{"compound": "amorphous In-Zn oxide (In:Zn = 2:1)", "system": "In atom (with a share of the trapped electrons; neighbours O at 2.11, 2.17 and 2.18 Å; nearest metal In at 2.99 Å; 1.66 Å from the defect) at an O vacancy (charge 0; the missing O was bonded to 4 In; nearest metals In at 1.7 Å, In at 2.4 Å, In at 2.5 Å, In at 2.8 Å and Zn at 3.7 Å)", "method": "LAK ΔSCF on r2SCAN geometries", "remark": "not checked against measurements; a learned potential made the glass; includes a lasting rearrangement of the glass", "In 3d chemical shift in binding energy, referenced to the average of all In sites in the defect-free film [eV]": -0.24}
{"compound": "In-Ga-O in the amorphous phase (In:Ga at. ratio 3:1)", "system": "In atom (neighbours O at 2.09, 2.09, 2.15, 2.17 and 2.19 Å; H at 1.92 Å; nearest metal In at 3.02 Å; 1.92 Å from the defect) at interstitial H (charge -1; as H on metal; nearest metals In at 1.9 Å, In at 1.9 Å, In at 2.4 Å, In at 3.1 Å and In at 3.2 Å)", "method": "HSE06 ΔSCF on r2SCAN geometries", "remark": "not checked against measurements; a learned potential made the glass; usually not the lowest form at this charge; without the cell's charged background, about 0.2 eV higher per unit of positive charge", "In 3d chemical shift in binding energy, referenced to the average of all In sites in the defect-free film [eV]": -0.66}